First-principles data

With DFT (r2SCAN), we obtain for the (116) surface of Li3ZnAl2 (I41/amd) an E_vac − E_F of 4.0 eV. Calculations on Li3ScIn4(01-18) surface (R-3m) with DFT (r2SCAN) yield an E_vac − E_F of 3.8 eV. Calculations on Sb3Se2(201) surface (C2/m) with r2SCAN+rVV10 yield an E_vac − E_F of 4.6 eV. Calculations on Fe6Ga2B(110) surface (Fm-3m) with DFT (r2SCAN) yield an E_vac − E_F of 4.4 eV. With DFT (r2SCAN), we obtain for TaTc(110) surface (Pm-3m) an E_vac − E_F of 4.7 eV. Calculations on MnGa2(110) surface (P4/mmm) with DFT (r2SCAN) yield an E_vac − E_F of 3.9 eV. With DFT (PBEsol), we obtain for half-Heusler MgPdSb(110) surface an E_vac − E_F of 4.4 eV. Calculations on Pt7Au2(2-1-12) surface (P-31m) with r2SCAN+rVV10 yield an E_vac − E_F of 5.5 eV. With DFT (PBEsol), we obtain for Y2Ni3Ir(02-21) surface (R-3m) (no spin) an E_vac − E_F of 3.6 eV. With DFT (r2SCAN), we obtain for Fe2Co3Al(100) surface (Cmmm) an E_vac − E_F of 4.9 eV. With DFT (r2SCAN), we obtain for BaPdSn3(100) surface (I4mm) an E_vac − E_F of 3.7 eV. With r2SCAN+rVV10, we obtain for BaPb2Bi2(112) surface (I4/mmm) an E_vac − E_F of 3.6 eV. With DFT (r2SCAN), we obtain for the (10-10) surface of Y2CTe (P63/mmc) an E_vac − E_F of 4.0 eV. Calculations on Co2RuAl(111) surface (Fm-3m) with DFT (r2SCAN) yield an E_vac − E_F of 4.5 eV. Calculations on Mg7Pd2Ga2(11-4) surface (C2/m) with DFT (r2SCAN) yield an E_vac − E_F of 3.9 eV. With r2SCAN+rVV10, we obtain for the (112) surface of Li4CdIn3 (P-4m2) an E_vac − E_F of 4.1 eV.